Computed values

At the PET-OMat-S (machine-learned potential) level, a neutral Ni-on-Ge antisite (9-fold site) in Sc3Ni4Ge4 (Immm) (33-atom cell, from the pure elements) shows an E$_{f}$ of 1.46 eV.